Ti$_{2}$NbCr$_{3}$N$_{6}$ in P3m1, #156 was studied in LDA (remark: doubtful: it includes the strain energy of another functional's geometry), where its energy of formation equals -1.3 eV per atom.
Within PET-MAD-S 1.6 (machine-learned potential), PbHf$_{5}$Se$_{8}$ in C2/m, #12 (remark: doubtful: it includes the strain energy of another functional's geometry) is found to have an energy of formation of -1.2 eV per atom.
Sn$_{2}$Co$_{3}$Sc$_{2}$ in R3m, #160 was studied in PET-OMat-S (machine-learned potential), where its energy of formation equals -0.4 eV per atom.
Al$_{2}$STe$_{2}$ in Imm2, #44 was studied in r²SCAN, where its energy of formation equals -0.8 eV per atom.
Y3SbO6 in R-3 was studied in GGA-PBEsol, where its energy of formation equals -3.0 eV per atom.
Within MACE-MPA-0 (machine-learned potential), CoAl2Si2 in C2/m is found to have an energy of formation of -0.3 eV per atom.
Within PBEsol+D3, AlTeF in P$\bar{1}$, #2 (remark: doubtful: it includes the strain energy of another functional's geometry) is found to have an energy of formation of -1.6 eV per atom.
Within TPSS, BiBa$_{4}$I$_{5}$ in Immm, #71 (remark: doubtful: it includes the strain energy of another functional's geometry) is found to have an energy of formation of -1.8 eV per atom.
Within PET-OMat-S (machine-learned potential), CuNi$_{2}$Al$_{4}$Co in P4mm, #99 is found to have an energy of formation of -0.5 eV per atom.
Within RPA@r2SCAN, cubic perovskite ZnAgF$_{3}$ is found to have an energy of formation of -1.9 eV per atom.
NaFeO3 in R-3 was studied in GGA-PBEsol, where its energy of formation equals -1.4 eV per atom.
Ni$_{2}$Pt$_{3}$Fe in Cmmm, #65 was studied in SevenNet-0 (machine-learned potential), where its energy of formation equals -0.1 eV per atom.